Computed values

* CoSi [P2$_1$3], in the VSi lattice: DFT-HSE06 longitudinal sound speed in the polycrystalline material 4.578 km/s, transverse sound velocity v$_t$ of the polycrystalline aggregate 3.248 km/s, Debye temperature from elastic constants 447.1 K [experiment: unstrained CoSi (P213): Debye temperature 510 K (calorimetric)]
* NiRhAl2 [Fm-3m]: AM05 (remark: without LO-TO splitting) highest optical phonon frequency at Γ 347 1/cm
* rutile IrO$_2$, sheared by +4.5% between the [110] and [001] axes: DFT-r2SCAN ⟨d$_{NN}$⟩ 1.959 angstrom, shortest O–neighbor distance in the first coordination shell 1.957 angstrom, maximum first-shell bond length around oxygen 2.009 angstrom
* Au$_3$CuS$_2$ [I4$_1$/amd]: LAK CBM effective mass 0.23 m_e